Simulation summary

HfVSe4, sheet, +4% biaxial strain in its plane by DFT-PBEsol → net magnetic moment 0.18 μB per atom
ordered ReS1.5Te0.5 [#156], at the lattice parameters of W2S3Te by DFT (LDA) → net magnetic moment 0.00 μB per atom
AgFeGeO4 [#180] by PBE+U → net magnetic moment 0.24 μB per atom
Y2Fe17B3 [#166] by DFT-PBE → net magnetic moment 1.56 μB per atom
CoAgNi [#156] by DFT (r2SCAN) (remark: doubtful) → net magnetic moment 0.00 μB per atom
GdMn2Sb2 [#164] by DFT-PBE → net magnetic moment 3.03 μB per atom
KCrSnO4 [#9] by PBE+U → net magnetic moment 0.00 μB per atom
Cu2CoAl [#164], under uniaxial strain of +1.5% in the [0001] direction, other dimensions fixed by DFT-PBE → net magnetic moment 0.00 μB per atom